[r²SCAN+rVV10] hydroxylated α-cristobalite SiO₂(101) (single silanols, 4.9 OH/nm²), band of the bend of OH bonded to Si (mixed with the Si-O stretch of OH bonded to Si; motion of the slab's own bonds; one mode per cell) at the reacting site before the step O-MoCl4* + H2S → O-MoCl3(SH)* + HCl (earlier: MoCl5 binds at O-H and loses Cl as HCl), 1.6 nm² supercell: fraction of the band's vibrational character from the assigned motion = 61 %
[r²SCAN+rVV10] β-phase Si₃N₄ (0001) surface with areal densities of 6.0 NH₂/nm² and 6.0 NH/nm², band of the rock of NH2 bonded to Si (6 modes per cell) at the reacting site before the step N-H* + HfBr4 → N-HfBr3* + HBr, 1.5 nm² supercell: fraction of the band's vibrational character from the assigned motion = 79 %